First-principles data

| Compound | Symmetry | expt. | Method | Remark | ΔEf [eV atom⁻¹] |
|---|---|---|---|---|---|
| Sc3Si5 | P-62m | Sc3Si5 (AlB2 type, P6/mmm): formation enthalpy -569 kJ/mol (298 K) | MACE-MPA-0 (machine-learned potential) | - | -0.61 |
| Be2SeS | Cmmm | - | SCAN | - | -1.04 |
| WTaNbAl9 | Fmm2 | - | r2SCAN+SOC | - | -0.32 |
| V2Co3Al | P4/mmm | - | r2SCAN | - | -0.32 |
| Sn6SiS4O4 | F-43m | - | LDA | doubtful: it includes the strain energy of another functional's geometry | -1.10 |
| Mg2SSe | I-42d | - | r2SCAN | - | -1.56 |
| BaGaH5 | P21 | - | LDA | doubtful: this method may have relaxed the cell to another structure than the given one | -0.45 |
| MgLi2SbS4 | I-42m | - | r2SCAN+SOC | doubtful: it includes the strain energy of another functional's geometry | -1.01 |